Calculated properties

Within DFT-r2SCAN, Co substituting for Ni at the Σ5 (310)[001] symmetric tilt grain boundary in NiAl with the CsCl structure (substituting on the most compressed Ni site, one solute atom per 0.78 nm²) (remark: not checked against measurements) is found to have a segregation energy from a substitutional site in bulk NiAl (negative if bound) of -0.02 eV.